crystal; space group; system; theory; remark; formation energy [eV]
lutetium nickel borocarbide; I4/mmm, #139; neutral B-site vacancy (V_B), 30-atom host supercell, chemical potentials taken from the elemental phases; DFT-PBE; doubtful: it includes the strain energy of another functional's geometry; 1.51